Calculated properties

DD-PBE0 on HSE06 geometries predicts that the point defect N_{O} in rutile SnO2 (charge +3, spin 1, about C1 symmetry, nucleus: Sn with 5 O at 1.97 to 2.07 Å, 2.56 Å from the atom with the most spin) (remark: this charge is never the stable one; the isotropic part lacks core polarization) has a ¹¹⁹Sn isotropic hyperfine parameter of 81.4 MHz and an anisotropic ¹¹⁹Sn hyperfine coupling constant b (A∥ = a + 2b) of -5.57 MHz.
HSE06 predicts that a nearest-neighbor In_{Si}–Sn_{Si} pair in diamond cubic Si (charge 0, spin 1/2, about C3v symmetry, nucleus: Sn with 3 Si at 2.52 Å and 1 In at 2.80 Å, part of the defect and with the most spin) (remark: the isotropic part lacks core polarization) has a ¹¹⁹Sn isotropic hyperfine parameter of -166 MHz and an anisotropic ¹¹⁹Sn hyperfine coupling constant b (A∥ = a + 2b) of -283 MHz.